When an ordered monolayer of the phosphonic acid C12H11O3P (R-PO(OH)2 → RPO3H* + ½ H2, R = biphenyl-4-yl) on Cu(100) (clean surface) (surface density 5.26 molecules per nm², 2 in each cell) is calculated with rev-vdW-DF2 (remark: not checked against measurements; a proton has passed between the heads, so the equation gives their average form), the reaction energy per molecule relative to the uncoated surface and gas-phase molecules (negative = favorable) is -1.98 eV and the area-normalised energy of reaction between the uncoated substrate and the vapour (negative when exothermic) is -10.4 eV/nm².
We ran optB88-vdW on rev-vdW-DF2 geometries on an ordered monolayer of the thiol C6H5F9S (R-SH → RS* + H*, R = 1H,1H,2H,2H-perfluorohexyl, H* on a surface anion) on bare (0001)-oriented α-Al<sub>2</sub>O<sub>3</sub> substrate (surface density 3.41 molecules per nm², 2 in each cell) (remark: not checked against measurements) and found that its reaction energy per molecule relative to the uncoated surface and gas-phase molecules (negative = favorable) is -2.34 eV.
We ran optB88-vdW on rev-vdW-DF2 geometries on an ordered monolayer of the amine C10H6F17N (R-NH2 → RNH2*, R = 1H,1H,2H,2H-perfluorodecyl) on bare monoclinic HfO2(001) (2.53 molecules per nm², 2 per cell) (remark: not checked against measurements; includes a rearrangement of the surface) and found that its reaction energy per molecule relative to the uncoated surface and gas-phase molecules (negative = favorable) is -2.85 eV.
We ran optB88-vdW on rev-vdW-DF2 geometries on an ordered monolayer of the carboxylic acid C7H6O2 (R-COOH → RCOO* + ½ H2, R = phenyl) on Mo(110) (clean surface) (surface density 4.09 molecules per nm², 2 in each cell) (remark: not checked against measurements; a carboxylate has bent over, and binds through its carbon too) and found that its reaction energy per molecule relative to the uncoated surface and gas-phase molecules (negative = favorable) is -2.73 eV.